Q: What does r2SCAN+rVV10 give for orthorhombic TlSrCuI4 (space group Pnma, No. 62)?
A: The formation energy from the elements is -1.01 eV per atom.